r²SCAN+rVV10 predicts that LuCl<sub>3</sub> (space group C2/m) has a hole mass (at 3° from the normal to the ab plane) of 0.80 m_e, a hole mass (at 3° from a) of 4.2 m_e and a hole mass (along b) of 4.9 m_e.

r²SCAN+rVV10 gives Ba8Sb5Cl (space group I-4) a hole mass (in the ab plane) of 0.71 m_e and a hole mass (along c) of 0.93 m_e.

r2SCAN meta-GGA gives LaP<sub>5</sub>O<sub>14</sub> (space group P1) a hole mass (at 3° from a) of 15 m_e.

r²SCAN+rVV10 predicts that ordered Rb<sub>0.25</sub>K<sub>0.75</sub>Br (space group Cmmm) has a hole mass (along c) of 2.9 m_e, a hole mass (along a) of 3.0 m_e and a hole mass (along b) of 3.2 m_e.